Calculated properties

| Compound | Symmetry | System | Functional | O nearest-neighbour distance in bulk [Å] | Löwdin charge of O in the bulk [e] |
|---|---|---|---|---|---|
| Ta | Im-3m | interstitial O at the 1/2⟨111⟩ 71° mixed dislocation, Burgers vector 1/2⟨111⟩, line along ⟨111⟩, glide plane (110), one defect per 8.5 Å of line | DFT (PBEsol) | 2.02 | -0.49 |